Calculated properties

Q: What does HSE06 give for ordered Al<sub>0.5</sub>Ga<sub>1.5</sub>Te<sub>5</sub> (Cm) (remark: doubtful: it includes the strain energy of another functional's geometry)?
A: The excess enthalpy over a mechanical mixture of Cmc21 Ga<sub>2</sub>Te<sub>5</sub> and Cmc21 Al<sub>2</sub>Te<sub>5</sub> is 0.412 meV/atom.

Q: What does r²SCAN give for a (11-20)-oriented surface of ZrTa<sub>2</sub>NbN<sub>4</sub> (P-6m2) (7.5 Å thick film)?
A: The workfunction is 3.99 eV.

Task: estimate the r2SCAN+SOC result for a neutral In vacancy (VIn) (site 2 of 2) in In<sub>2</sub>NAs (Pmc2<sub>1</sub>) (32 atoms/cell).
Answer: density of electronic states g(E) within roughly 0.4 eV on either side of the Fermi level 0.227 states/eV per atom

Q: What does DD-r2SCANH give for a neutral Al vacancy (VAl) (site 1 of 4) in BaAl<sub>4</sub>Se<sub>7</sub> (Pc) (24 atoms/cell) (remark: doubtful)?
A: The theoretical largest energy gap near the Fermi level is 1.522 eV.

Q: What does HSE12 give for a neutral O vacancy (VO) in iron(III) oxybromide (FeOBr) (P2/c) (24 atoms/cell) (remark: doubtful)?
A: The theoretical largest energy gap near the Fermi level is 1.780 eV.

Q: What does r²SCAN give for vanadium oxyphosphate (VPO<sub>5</sub>) (P4/nmm)?
A: The directionally averaged hole effective mass (harmonic mean) is 1.981 m0.

Task: estimate the PET-OMat-S (machine-learned potential) result for a (010)-oriented surface of CdZn<sub>3</sub>S<sub>2</sub>Se<sub>2</sub> (Cm) (4.0 Å thick film).
Answer: surface energy σ 0.25 J/m²

Q: What does r²SCAN give for a (110)-oriented surface of HfPd<sub>2</sub>Au (P4/mmm) (12.1 Å thick film)?
A: The average nearest-neighbor distance is 2.746 Å, the distance between the top and bottom atomic planes of the slab is 9.988 Å and the shortest nearest-neighbor distance is 2.680 Å.

Task: estimate the HSEsol result for a (110)-oriented surface of Zr<sub>3</sub>ZnN (Cmcm) (12.7 Å thick film).
Answer: workfunction 3.25 eV

Task: estimate the DD-r2SCANH result for a Ca atom occupying a Mg lattice site (CaMg) in magnesium oxalate (MgC<sub>2</sub>O<sub>4</sub>) (P2<sub>1</sub>/c) (1 out of 4).
Answer: theoretical largest energy gap near the Fermi level 7.354 eV and theoretical energy gap between occupied and unoccupied states 7.354 eV

Q: What does r²SCAN give for Co<sub>6</sub>PdNi (P3m1)?
A: The lattice parameter a is 2.532 Å and the length of lattice vector c is 16.30 Å.

Task: estimate the PBEsol result for TiOsRuSi (F-43m).
Answer: bulk modulus 282 GPa